compound  system  theory  remark  result
a-InGaZnO₄ cooled at a rate of 270 × 10¹² K/s  In atom (bonded to 5 O; to 6 O without the defect; 3.46 Å from the defect) at an O vacancy holding two H (charge +2; as one H on metal and a hydroxyl; the missing O was bonded to 2 In and 1 Ga; nearest metals Ga at 1.8 Å, In at 2.4 Å, Zn at 2.9 Å, In at 3.0 Å and In at 3.7 Å)  LAK on r2SCAN geometries  such values missed their lab check, which had only other elements; a learned potential made the glass  ¹¹⁵In nuclear quadrupole coupling constant (C_Q) 204 MHz
atomic Cl adsorbed on Ni/Si-terminated NiSi(111) precovered with 1.9 acac per nm²  1.54 nm² cell, acac: acetylacetonate  rev-vdW-DF2  -  shortest Cl–Si bond length between adsorbate and surface 2.13 angstrom
CH3NC(CH3)NCH2 adsorbed on Ru(10-15)  -  r2SCAN+rVV10//rev-vdW-DF2  the same calculation in rev-vdW-DF2 missed its lab check  adsorption energy (negative values indicate binding) -4.12 eV; E_form (ref. CH₄(g), NH₃(g), H₂(g)) 2.80 eV
initially bare TiN(100), after replacing 1.4 N per nm² by 2 O each  removal of one surface atom as TiO(g), 0.71 nm² cell  rev-vdW-DF2//r2SCAN+rVV10  not checked against measurements; a rebuilt layer, which a real surface needn't reach; an upper bound  minimum removal energy over the sites sampled, any ligands coming from the surface 6.80 eV